Computed values

We ran scalar-relativistic PBE0 on a single gas-phase pair of neutral Ag and Au atoms (lowest electronic state found, head-on collision, vs. center-of-mass energy) (remark: not checked against measurements) and found that its closest-approach distance at 1 eV is 2.016 Å, its closest-approach distance at 3 eV is 1.921 Å, its closest-approach distance at 10 eV is 1.744 Å, its closest-approach distance at 30 eV is 1.525 Å, its closest-approach distance at 100 eV is 1.250 Å and its closest-approach distance at 300 eV is 0.996 Å. We ran scalar-relativistic Hartree-Fock on the Mn–Mn pair (neutral atoms, isolated) (lowest electronic state found, head-on collision, vs. center-of-mass energy) (remark: not checked against measurements) and found that its closest-approach distance at 3000 eV is 0.3504 Å. We ran scalar-relativistic CCSD(T) on a single gas-phase pair of neutral N and Ba atoms (lowest electronic state found, head-on collision, vs. center-of-mass energy) (remark: not checked against measurements) and found that its closest-approach distance at 1 eV is 1.575 Å, its closest-approach distance at 3 eV is 1.491 Å, its closest-approach distance at 10 eV is 1.336 Å, its closest-approach distance at 30 eV is 1.151 Å, its closest-approach distance at 100 eV is 0.918 Å and its closest-approach distance at 300 eV is 0.682 Å. We ran scalar-relativistic r2SCAN on an isolated pair of neutral Os atoms (lowest electronic state found, head-on collision, by centre-of-mass energy) (remark: not checked against measurements; lacks spin-orbit coupling, which matters here) and found that its closest-approach distance at 1 eV is 1.721 Å, its closest-approach distance at 3 eV is 1.676 Å, its closest-approach distance at 10 eV is 1.572 Å, its closest-approach distance at 30 eV is 1.420 Å and its closest-approach distance at 100 eV is 1.207 Å. We ran scalar-relativistic ωB97M-V on a single gas-phase pair of neutral Co and Ag atoms (lowest electronic state found, head-on collision, vs. center-of-mass energy) (remark: not checked against measurements) and found that its closest-approach distance at 1000 eV is 0.607 Å and its closest-approach distance at 3000 eV is 0.4343 Å. We ran scalar-relativistic ωB97M-V on a single gas-phase pair of neutral Ca and Hg atoms (lowest electronic state found, head-on collision, vs. center-of-mass energy) (remark: not checked against measurements) and found that its closest-approach distance at 1000 eV is 0.638 Å and its closest-approach distance at 3000 eV is 0.4499 Å. We ran scalar-relativistic MP2 on a single gas-phase pair of neutral Mg and Lu atoms (lowest electronic state found, head-on collision, vs. center-of-mass energy) (remark: not checked against measurements) and found that its closest-approach distance at 1000 eV is 0.533 Å and its closest-approach distance at 3000 eV is 0.3674 Å. When a single gas-phase pair of neutral S and Rh atoms (lowest electronic state found, head-on collision, vs. center-of-mass energy) is calculated with scalar-relativistic r2SCAN (remark: not checked against measurements), the closest-approach distance at 1 eV is 1.595 Å, the closest-approach distance at 3 eV is 1.538 Å, the closest-approach distance at 10 eV is 1.410 Å, the closest-approach distance at 30 eV is 1.228 Å, the closest-approach distance at 100 eV is 0.998 Å and the closest-approach distance at 300 eV is 0.786 Å. We ran scalar-relativistic ωB97M-V on a single gas-phase pair of neutral H and Cu atoms (lowest electronic state found, head-on collision, vs. center-of-mass energy) (remark: not checked against measurements) and found that its closest-approach distance at 1000 eV is 0.1584 Å and its closest-approach distance at 3000 eV is 0.0796 Å. When an isolated pair of neutral I and Pt atoms (lowest electronic state found, head-on collision, by centre-of-mass energy) is calculated with scalar-relativistic r2SCAN (remark: not checked against measurements), the closest-approach distance at 300 eV is 1.024 Å, the closest-approach distance at 1000 eV is 0.769 Å and the closest-approach distance at 3000 eV is 0.566 Å. We ran scalar-relativistic LDA on an isolated pair of neutral Li and V atoms (lowest electronic state found, head-on collision, by centre-of-mass energy) (remark: not checked against measurements) and found that its closest-approach distance at 1 eV is 1.597 Å, its closest-approach distance at 3 eV is 1.388 Å, its closest-approach distance at 10 eV is 1.095 Å, its closest-approach distance at 30 eV is 0.865 Å, its closest-approach distance at 100 eV is 0.616 Å and its closest-approach distance at 300 eV is 0.4162 Å. When a single gas-phase pair of neutral Ar and Hg atoms (lowest electronic state found, head-on collision, vs. center-of-mass energy) is calculated with scalar-relativistic PBE0 (remark: not checked against measurements), the closest-approach distance at 1000 eV is 0.625 Å and the closest-approach distance at 3000 eV is 0.4379 Å. When a single gas-phase pair of neutral Re and Bi atoms (lowest electronic state found, head-on collision, vs. center-of-mass energy) is calculated with scalar-relativistic MP2 (remark: not checked against measurements), the closest-approach distance at 300 eV is 1.048 Å. We ran scalar-relativistic MP2 on a single gas-phase pair of neutral B and C atoms (lowest electronic state found, head-on collision, vs. center-of-mass energy) (remark: not checked against measurements; less sure, as one determinant describes the pair poorly) and found that its closest-approach distance at 10 eV is 0.896 Å and its closest-approach distance at 30 eV is 0.734 Å. We ran scalar-relativistic CCSD(T) on a single gas-phase pair of neutral Nb and Rh atoms (lowest electronic state found, head-on collision, vs. center-of-mass energy) (remark: not checked against measurements) and found that its closest-approach distance at 10 eV is 1.489 Å, its closest-approach distance at 30 eV is 1.333 Å, its closest-approach distance at 100 eV is 1.115 Å, its closest-approach distance at 300 eV is 0.905 Å, its closest-approach distance at 1000 eV is 0.680 Å and its closest-approach distance at 3000 eV is 0.4812 Å. When a single gas-phase pair of neutral C and V atoms (lowest electronic state found, head-on collision, vs. center-of-mass energy) is calculated with scalar-relativistic LDA (remark: not checked against measurements), the closest-approach distance at 1000 eV is 0.3276 Å and the closest-approach distance at 3000 eV is 0.2007 Å. When a single gas-phase pair of neutral Mg and I atoms (lowest electronic state found, head-on collision, vs. center-of-mass energy) is calculated with scalar-relativistic CCSD(T) (remark: not checked against measurements), the closest-approach distance at 1 eV is 1.966 Å, the closest-approach distance at 3 eV is 1.856 Å, the closest-approach distance at 10 eV is 1.638 Å, the closest-approach distance at 30 eV is 1.355 Å, the closest-approach distance at 100 eV is 1.028 Å and the closest-approach distance at 300 eV is 0.783 Å. When a single gas-phase pair of neutral Al and W atoms (lowest electronic state found, head-on collision, vs. center-of-mass energy) is calculated with scalar-relativistic ωB97M-V (remark: not checked against measurements), the closest-approach distance at 300 eV is 0.782 Å, the closest-approach distance at 1000 eV is 0.552 Å and the closest-approach distance at 3000 eV is 0.3838 Å. We ran scalar-relativistic Hartree-Fock on a single gas-phase pair of neutral Al and In atoms (lowest electronic state found, head-on collision, vs. center-of-mass energy) (remark: not checked against measurements) and found that its closest-approach distance at 1000 eV is 0.532 Å and its closest-approach distance at 3000 eV is 0.3603 Å. We ran scalar-relativistic ωB97M-V on a single gas-phase pair of neutral Ne and Ni atoms (lowest electronic state found, head-on collision, vs. center-of-mass energy) (remark: not checked against measurements) and found that its closest-approach distance at 1000 eV is 0.4084 Å and its closest-approach distance at 3000 eV is 0.2656 Å. We ran scalar-relativistic Hartree-Fock on a single gas-phase pair of neutral Ta and W atoms (lowest electronic state found, head-on collision, vs. center-of-mass energy) (remark: not checked against measurements; lacks spin-orbit coupling, which matters here) and found that its closest-approach distance at 3 eV is 1.935 Å, its closest-approach distance at 10 eV is 1.669 Å, its closest-approach distance at 30 eV is 1.438 Å and its closest-approach distance at 100 eV is 1.194 Å. We ran scalar-relativistic r2SCAN on a single gas-phase pair of neutral Rh and Cs atoms (lowest electronic state found, head-on collision, vs. center-of-mass energy) (remark: not checked against measurements) and found that its closest-approach distance at 1 eV is 1.909 Å, its closest-approach distance at 3 eV is 1.828 Å, its closest-approach distance at 10 eV is 1.667 Å, its closest-approach distance at 30 eV is 1.467 Å, its closest-approach distance at 100 eV is 1.215 Å and its closest-approach distance at 300 eV is 0.980 Å. We ran scalar-relativistic CCSD(T) on a single gas-phase pair of neutral Ne and Ta atoms (lowest electronic state found, head-on collision, vs. center-of-mass energy) (remark: not checked against measurements) and found that its closest-approach distance at 1000 eV is 0.509 Å and its closest-approach distance at 3000 eV is 0.3488 Å. We ran scalar-relativistic r2SCAN on an isolated pair of neutral Co and Tc atoms (lowest electronic state found, head-on collision, by centre-of-mass energy) (remark: not checked against measurements; r2SCAN's free Co atom has a configuration that isn't the lowest in CCSD(T); r2SCAN's free Tc atom has a configuration that isn't the lowest in CCSD(T)) and found that its closest-approach distance at 1 eV is 1.640 Å, its closest-approach distance at 3 eV is 1.556 Å, its closest-approach distance at 10 eV is 1.405 Å, its closest-approach distance at 30 eV is 1.225 Å and its closest-approach distance at 100 eV is 1.004 Å. We ran scalar-relativistic Hartree-Fock on a single gas-phase pair of neutral N and Ga atoms (lowest electronic state found, head-on collision, vs. center-of-mass energy) (remark: not checked against measurements) and found that its closest-approach distance at 3 eV is 1.465 Å, its closest-approach distance at 10 eV is 1.247 Å, its closest-approach distance at 30 eV is 1.025 Å, its closest-approach distance at 100 eV is 0.766 Å, its closest-approach distance at 300 eV is 0.559 Å and its closest-approach distance at 1000 eV is 0.3801 Å. When a single gas-phase pair of neutral Ba and Re atoms (lowest electronic state found, head-on collision, vs. center-of-mass energy) is calculated with scalar-relativistic PBE0 (remark: not checked against measurements; lacks spin-orbit coupling, which matters here), the closest-approach distance at 1 eV is 2.044 Å, the closest-approach distance at 3 eV is 1.930 Å, the closest-approach distance at 10 eV is 1.741 Å, the closest-approach distance at 30 eV is 1.526 Å and the closest-approach distance at 100 eV is 1.262 Å. We ran scalar-relativistic CCSD(T) on a single gas-phase pair of neutral Kr and Hf atoms (lowest electronic state found, head-on collision, vs. center-of-mass energy) (remark: not checked against measurements; lacks spin-orbit coupling, which matters here) and found that its closest-approach distance at 1 eV is 2.495 Å, its closest-approach distance at 3 eV is 2.155 Å, its closest-approach distance at 10 eV is 1.816 Å, its closest-approach distance at 30 eV is 1.508 Å and its closest-approach distance at 100 eV is 1.190 Å. We ran scalar-relativistic CCSD(T) on an isolated pair of neutral Tc and In atoms (lowest electronic state found, head-on collision, by centre-of-mass energy) (remark: not checked against measurements) and found that its closest-approach distance at 1 eV is 2.089 Å, its closest-approach distance at 3 eV is 1.961 Å, its closest-approach distance at 10 eV is 1.748 Å, its closest-approach distance at 30 eV is 1.498 Å, its closest-approach distance at 100 eV is 1.200 Å and its closest-approach distance at 300 eV is 0.940 Å. When a single gas-phase pair of neutral Si and La atoms (lowest electronic state found, head-on collision, vs. center-of-mass energy) is calculated with scalar-relativistic MP2 (remark: not checked against measurements), the closest-approach distance at 100 eV is 1.113 Å and the closest-approach distance at 300 eV is 0.813 Å. We ran scalar-relativistic Hartree-Fock on an isolated pair of neutral Ru and Pb atoms (lowest electronic state found, head-on collision, by centre-of-mass energy) (remark: not checked against measurements) and found that its closest-approach distance at 1000 eV is 0.752 Å and its closest-approach distance at 3000 eV is 0.551 Å. We ran scalar-relativistic CCSD(T) on an isolated pair of neutral Ni and Sb atoms (lowest electronic state found, head-on collision, by centre-of-mass energy) (remark: not checked against measurements) and found that its closest-approach distance at 1 eV is 1.850 Å, its closest-approach distance at 3 eV is 1.745 Å, its closest-approach distance at 10 eV is 1.568 Å, its closest-approach distance at 30 eV is 1.352 Å, its closest-approach distance at 100 eV is 1.098 Å and its closest-approach distance at 300 eV is 0.865 Å. We ran scalar-relativistic MP2 on an isolated pair of neutral Ti and Os atoms (lowest electronic state found, head-on collision, by centre-of-mass energy) (remark: not checked against measurements; lacks spin-orbit coupling, which matters here; far from CCSD(T), as second order isn't enough) and found that its closest-approach distance at 1 eV is 1.441 Å, its closest-approach distance at 3 eV is 1.417 Å, its closest-approach distance at 10 eV is 1.349 Å and its closest-approach distance at 30 eV is 1.230 Å.